formula; system; method; distance from K to O (the 6 nearest O) [Å]; stretching force constant between K and O (the 6 nearest O) [eV/Å²]
rock salt magnesium monoxide; K on the Mg site, in the q = -1 charge state; GGA-PBEsol; 2.29; 6.2